DFT results

Formula	Space group	Case	Functional	Remark	Result
wurtzite AlN	-	substitutional Ta on the Al site (Ta_{Al}), charge 0, spin 1, about C3v symmetry, nucleus: N with 3 Al at 1.86 to 1.89 Å and 1 Ta at 2.04 Å, 2.04 Å from the atom with the most spin, mean of 3 alike	r2SCAN on HSE06 geometries	in a test radical the isotropic part was over 25% off the all-electron value	isotropic ¹⁴N hyperfine coupling a 0.55 MHz; axial ¹⁴N hyperfine coupling b (A∥ = a + 2b) 1.25 MHz
beta-N4Si3	-	substitutional Hg on the Si site (Hg_{Si}), charge -1, spin 1/2, about Cs symmetry, nucleus: N with 3 Si at 1.73 to 1.74 Å, 2.58 Å from the atom with the most spin	DD-PBE0 on HSE06 geometries	-	isotropic ¹⁴N hyperfine coupling a 9.52 MHz; axial ¹⁴N hyperfine coupling b (A∥ = a + 2b) 4.32 MHz; quadrupole coupling eQVzz/h of ¹⁴N -1.90 MHz; net spin on the atom (in its Voronoi cell) 0.077 electrons
h-BN	-	interstitial H atom complexed with substitutional O on the N site (H_{i}–O_{N}), at the measured lattice, charge +1, spin 1/2, about Cs symmetry, nucleus: N with 3 B at 1.46 Å, 1.81 Å from the atom with the most spin	DD-PBE0 on HSE06 geometries	-	isotropic ¹⁴N hyperfine coupling a 21.2 MHz; axial ¹⁴N hyperfine coupling b (A∥ = a + 2b) 9.10 MHz; quadrupole coupling eQVzz/h of ¹⁴N 0.88 MHz; net spin on the atom (in its Voronoi cell) 0.164 electrons
wurtzite GaN	P63mc	F on N's site next to Zn on Ga's site, charge 0, spin 1/2, about C1 symmetry, nucleus: N with 4 Ga at 1.94 to 1.96 Å, 1.96 Å from the atom with the most spin, the higher in isotropic coupling's size of 2 such	r2SCAN on HSE06 geometries	this charge is never the stable one; in a test radical the isotropic part was over 25% off the all-electron value	isotropic ¹⁴N hyperfine coupling a 31.4 MHz; axial ¹⁴N hyperfine coupling b (A∥ = a + 2b) 2.94 MHz